DFT results

r2SCAN+SOC predicts that mobile holes (h⁺) in CaCuAsO<sub>4</sub> (Imma) has a thermoelectric power at 600 K and a carrier density of 1e+18 cm⁻³ of 682 μV K⁻¹, a thermoelectric power at 600 K and a carrier density of 1e+19 cm⁻³ of 484 μV K⁻¹, a thermoelectric power at 600 K and a carrier density of 1e+20 cm⁻³ of 290 μV K⁻¹ and a thermoelectric power at 600 K and a carrier density of 1e+21 cm⁻³ of 116 μV K⁻¹.